According to HSE06, a S_O center in wurtzite ZnO (neutral charge state) has a minimum principal value of the onsite force-constant tensor Φ_ii of the sulfur atom of 13.1 eV/Å², an on-site IFC of S (intermediate axis) of 13.6 eV/Å² and an on-site spring constant k_max of sulfur in the direction of greatest stiffness of 13.6 eV/Å².